Simulation summary

Calculations on monoclinic WSiC2 in Cm (+0.5% uniaxial strain parallel to [100]) with DFT-r2SCAN yield a maximum distance from C to its first-shell neighbors of 2.174 Å and an average strain perpendicular to the loading direction of -0.141 %.